Calculated properties

Formula	Symmetry	System	Method	Electronic density of states near the Fermi level (within about 0.4 eV) [states/eV per atom]
orthorhombic Si₈C₇Ge	Pmm2	neutral vacancy on the carbon sublattice (site 3 of 5), periodic cell with 32 atoms	SCAN+rVV10	0.089